Calculated properties

1. Cs2SrFeZr2F14 (Amm2): r²SCAN+U cell volume per atom 17 Å^3/atom
2. hexagonal Cr5Si3B (P63/mcm), non-spin-polarized: GGA-PBE cell volume per atom 11 Å^3/atom
3. tetragonal ZrWCo4Ga2 (I41/amd): r²SCAN cell volume per atom 13 Å^3/atom
4. rhombohedral BiSF (R-3m): r²SCAN+D4 cell volume per atom 22 Å^3/atom
5. rhombohedral SrZnHf2O6 (R3): HSEsol cell volume per atom 12 Å^3/atom
6. orthorhombic Na3Nb5O10 (Amm2): r²SCAN cell volume per atom 12 Å^3/atom
7. monoclinic Y4Bi2O9 (C2/m): r²SCAN cell volume per atom 15 Å^3/atom
8. LiCuCl4 (P-1): r²SCAN+rVV10 cell volume per atom 20 Å^3/atom
9. orthorhombic LiNi3 (Imm2): r²SCAN cell volume per atom 11 Å^3/atom
10. hexagonal NaPt2Al (P63/mmc): r²SCAN cell volume per atom 17 Å^3/atom
11. rhombohedral Rb2HfZr3O9 (R-3m): r²SCAN cell volume per atom 16 Å^3/atom
12. triclinic Ga2SiBr6 (P-1): r²SCAN+D4 cell volume per atom 34 Å^3/atom
13. tetragonal K3CoO4 (I-42m): r²SCAN+U cell volume per atom 18 Å^3/atom
14. TiRuP (Pnma), no spin: r²SCAN cell volume per atom 14 Å^3/atom
15. CsFeZnP2 (P21/c): GGA-PBE cell volume per atom 23 Å^3/atom
16. triclinic Tl4Pb3P4S15 (P1): r²SCAN cell volume per atom 28 Å^3/atom